Simulation summary

Formula; Symmetry; Functional; Result; experimental value
CuAlSeS; No. 9; r²SCAN+rVV10; "ρ 4.25 g/cm3; decomposition energy (negative if stable) 5 meV atom⁻¹; cohesive energy 4.26 eV/atom"; -
CuBe₂GaTe₄; No. 82; DFT-r2SCAN; "ρ 5.53 g/cm3; decomposition energy (negative if stable) 14 meV atom⁻¹; cohesive energy 3.32 eV/atom"; -
Mg₂RuSi₂; No. 12; DFT-r2SCAN; "ρ 4.07 g/cm3; decomposition energy (negative if stable) 30 meV atom⁻¹; cohesive energy 4.18 eV/atom; density of states at the Fermi energy 0.36 per eV per atom"; -
ordered InSb₀.₈₇₅As₀.₁₂₅; No. 216; DFT-r2SCAN; "ρ 5.57 g/cm3; decomposition energy (negative if stable) 11 meV atom⁻¹; cohesive energy 2.75 eV/atom; density of states at the Fermi energy 0.00 per eV per atom"; -
Co₃PtTe₈; No. 12; r²SCAN+rVV10; "ρ 8.32 g/cm3; decomposition energy (negative if stable) 19 meV atom⁻¹; cohesive energy 3.66 eV/atom; density of states at the Fermi energy 0.40 per eV per atom"; -
Fe₂₃O₂₅; No. 2; r²SCAN+U; "ρ 5.63 g/cm3; decomposition energy (negative if stable) 46 meV atom⁻¹"; Fe0.92O (alloy, wustite, NaCl type, Fm-3m): density 5.624 g/cm³
spinel MgAl₂S₄; -; DFT-r2SCAN; "ρ 2.60 g/cm3; decomposition energy (negative if stable) 19 meV atom⁻¹; cohesive energy 4.34 eV/atom"; -
La₂Y₂O; No. 123; r²SCAN+rVV10; "ρ 5.91 g/cm3; decomposition energy (negative if stable) 49 meV atom⁻¹; cohesive energy 5.26 eV/atom; density of states at the Fermi energy 0.72 per eV per atom"; -
Lu2CBi; P63/mmc; DFT-r2SCAN; "ρ 11.34 g/cm3; decomposition energy (negative if stable) -34 meV atom⁻¹; cohesive energy 5.39 eV/atom; density of states at the Fermi energy 0.23 per eV per atom"; -
ZnSnSbP; I212121; DFT-r2SCAN; "ρ 5.22 g/cm3; cohesive energy 2.80 eV/atom"; -
ZnBiSb; No. 1; r²SCAN+rVV10; "ρ 8.02 g/cm3; decomposition energy (negative if stable) 146 meV atom⁻¹; cohesive energy 2.21 eV/atom; density of states at the Fermi energy 0.28 per eV per atom"; -
CuInAl₄S₈; No. 160; DFT-r2SCAN; "ρ 3.48 g/cm3; decomposition energy (negative if stable) 29 meV atom⁻¹; cohesive energy 4.22 eV/atom"; -